Simulation summary

| formula | symmetry | functional | remark | energy of mixing ΔE_mix (reference states: RuAl and RuGe, both in space group Pm-3m) [meV/atom] |
|---|---|---|---|---|
| Ru4Al3Ge | No. 229 | WC | doubtful: it includes the strain energy of another functional's geometry | -37.43 |